Computed values

| compound | system | theory | remark | apparent activation barrier, referenced to the gas-phase reactant [eV] |
|---|---|---|---|---|
| MoOBr$_4$* dissociation to MoBr$_4$* + O* at the (111) surface of molybdenum | - | r2SCAN+rVV10//rev-vdW-DF2 | the same calculation in rev-vdW-DF2 missed its lab check; only an estimate, as no saddle converged; a reactant or product has no intact minimum | -7.89 |
| the reaction N2H4* → 2 NH2* on Ru(0001) precovered with 1.9 (Cp) per nm² | 1.59 nm² cell | optB88-vdW//rev-vdW-DF2 | the same calculation in rev-vdW-DF2 missed its lab check on clean surfaces' barriers; any barrier to entering the layer is left out | -0.96 |